Computed values

Calculations on a Si dangling bond (backed by two Si and one Ge, a centre of the Pb family) near the interface of SiO2 on Si0.5Ge0.5(001) strained to Si (0.9 Å into the Si0.5Ge0.5 from interface 1, total charge 0, reaction: Si-Cl + H2O → Si-OH + HCl) with r²SCAN+rVV10 + transition-state theory with a kT/h prefactor (remark: one path at one site in one model; not checked against measurements) yield a log10 of the zero-point-energy-corrected forward reaction frequency in Hz (s⁻¹) at 125 °C of 4.8, a log10 of the zero-point-energy-corrected forward reaction frequency in Hz (s⁻¹) at 400 °C of 8.4, a log10 k_−1 (k_−1 in s⁻¹, reverse step, ZPE-corrected) at 125 °C of 9.5 and a log10 k_−1 (k_−1 in s⁻¹, reverse step, ZPE-corrected) at 400 °C of 11.1.